First-principles data

According to RPBE at r²SCAN's lattice, the Ti$_{\mathrm{Hf}}$–H$_{\mathrm{i}}$ pair in HfO$_2$ (Pca2$_1$, No. 29) (charge -2, C1 symmetry, local vibrational mode: the 2nd highest of 3) has a harmonic wavenumber of 1374 cm-1.
At the r²SCAN+rVV10 level, the band of the skeletal bend at N bonded to two C and two Cu (mixed with the antisymmetric Cu-N stretch of N bonded to two C and two Cu; the lower in wavenumber of 2 such; one mode per cell) at the reacting site after the step SiMe3(NMe2) → SiMe3* + NMe2* on bare Cu(111) (0.9 nm² cell) (remark: such values missed their lab check in r2SCAN+rVV10; the product may have lower forms) shows a harmonic wavenumber of 374 cm-1 and a harmonic wavenumber with D in place of H of 333 cm-1.
According to GGA-PBEsol, the band of the C-H stretch of CH bonded to two C and Hf (5 modes per cell) at the reacting site before the step O-Hf(C5H5)(OH)2* + H2O → O-Hf(OH)3* + CpH (earlier: HfCp(NMe2)3 binds at O-H and loses NMe2 as HNMe2, then H2O replaces the grafted group's NMe2 with OH, releasing HNMe2 (twice)) on α-cristobalite SiO2(101) with 4.9 single silanols per nm² (1.6 nm² cell) (remark: such values missed their lab check in r2SCAN+rVV10) has a harmonic wavenumber (intensity-weighted mean) of 3147 cm-1.
According to r²SCAN, the Al$_{\mathrm{Zn}}$–Cu$_{\mathrm{Zn}}$ pair in ZnO (charge +1, Cs symmetry, local vibrational mode: the 3rd highest of 7, mainly a stretch of O-Al) (remark: its lab check passed, but had no case like this) has a harmonic wavenumber of 688 cm-1 and a harmonic wavenumber (¹⁸O in place of ¹⁶O at an O 1.80 Å from the defect's Al) of 680 cm-1.
At the HSE06 at r²SCAN's lattice level, the Be$_{\mathrm{Si}}$–O$_{\mathrm{i}}$ pair in 4H-SiC (4H polytype, charge -1, Cs symmetry, local vibrational mode: the 2nd highest of 4, mostly of atoms other than the defect's O and Be) shows a harmonic wavenumber of 1025 cm-1.
According to r²SCAN, the Si$_{\mathrm{In}}$–O$_{\mathrm{i}}$ pair in cubic In$_2$O$_3$ (charge +2, C1 symmetry, local vibrational mode: the 2nd highest of 5, mainly a stretch of O-Si) (remark: its lab check passed, but had no case like this) has a harmonic wavenumber of 724 cm-1, a harmonic wavenumber (³⁰Si in place of ²⁸Si at the defect's Si) of 720 cm-1 and a harmonic wavenumber (¹⁸O in place of ¹⁶O at an O 1.74 Å from the defect's Si) of 700 cm-1.
At the rev-vdW-DF2 level, the band of the scissor of CH2 bonded to C and N (mixed with the antisymmetric deformation of CH3 bonded to C; 2 modes per cell) at the reacting site after the step N-H* + Hf(NEtMe)4 → N-Hf(NEtMe)3* + HNEtMe on 2×1-reconstructed (100) face of silicon with each row consisting of identically oriented NH$_2$–Si–Si–H dimers (lateral cell size 1.2 nm²) (remark: the product may have lower forms) shows a harmonic wavenumber (intensity-weighted mean) of 1419 cm-1.
According to GGA-PBEsol, the band of the bend of OH bonded to Al (one mode per cell) at the reacting site before the step O-H* + SiMe3(NMe2) → O-SiMe3* + HNMe2 on hydroxylated α-Al$_2$O$_3$(1$\bar{1}$02) slab bearing 4.1 terminal and 4.1 bridged OH per square nanometer of surface (lateral cell size 1.2 nm²) (remark: such values missed their lab check in r2SCAN+rVV10) has a harmonic wavenumber of 746 cm-1.